Q: What does transition-state theory on HSE06-D3(BJ)//r2SCAN+rVV10 (no better than guessing on published processes) give for the initial uptake of bis(cyclopentadienyl)dihydridomolybdenum with no inhibitor on Si(100)-(2×1) surface with two H per dimer (one on each atom) versus an amorphous SiO2 surface with 4.1 OH sites per nm² (gas-phase precursor at a pressure of 10 Pa) (remark: r2SCAN+rVV10 missed its lab check on sticking probabilities; first steps on ideal surfaces, not a film's selectivity; one patch of a glass that a learned potential made; the limits are for a further step that takes 1 s or no time; the slab has a lower form; this approach missed its lab check on selectivity; uptake on H-terminated Si is rough; uptake on SiO2 may be too high)?
A: The lower bound on log10 of the uptake rate on hydrogen-terminated silicon relative to SiO2 at 150 °C is -14.8, the lower bound on log10 of the uptake rate on hydrogen-terminated silicon relative to SiO2 at 250 °C is -7.7, the upper limit of log10 selectivity (ratio of uptake rates) for H-terminated Si over SiO2 at 150 °C is -6.8 and the upper limit of log10 selectivity (ratio of uptake rates) for H-terminated Si over SiO2 at 250 °C is -5.6.